First-principles data

Compound	Symmetry	System	Functional	Result
Li2TeI6	R-3	nanosheet, 2 layers	HSE06+D3	calculated E_g^dir 2.806 eV; directionally averaged hole effective mass (harmonic mean) 1.328 m_e
NaAcTe2	R-3m	(11-20) surface plane, 9.4 Å film	HSE06 hybrid DFT	calculated E_g^dir 2.500 eV